We ran r2SCAN+D3(BJ) on C6H14S5 (C2) (at 3 GPa) and found that its atomic volume is 10 Å³/atom. We ran rev-vdW-DF2 on RuCu2O5 (I4mm) and found that its atomic volume is 17 Å³/atom. When P2TeO8 (No. 12) is calculated with r2SCAN+D3(BJ), the atomic volume is 15 Å³/atom. We ran MACE-MPA-0 (machine-learned potential) on Hf3InP (No. 63) (+2.4% uniaxial strain parallel to [010]) and found that its atomic volume is 21 Å³/atom. We ran BEEF-vdW on KRhS2 (No. 160) and found that its atomic volume is 21 Å³/atom. When orthorhombic tricopper germanide (+2% biaxial strain parallel to (001)) is calculated with DFT-PBEsol, the atomic volume is 12 Å³/atom. We ran DFT-PBEsol on La9Co2NiBi3 (P-3m1) (-1.2% uniaxial strain along [1-100]) and found that its atomic volume is 29 Å³/atom. We ran PET-OMAD-S (machine-learned potential) on SrLaCu2In12 (I4/mmm) and found that its atomic volume is 25 Å³/atom.